First-principles data

In₃AlP₂As₂ (space group R3m, #160) by TPSS => direction-averaged hole mass m_h (harmonic mean) 0.115 mₑ
Hf₃Zr₂N₅ (space group C2/m, #12) by SevenNet-0 (machine-learned potential) => formation energy from the elements -1.76 eV per atom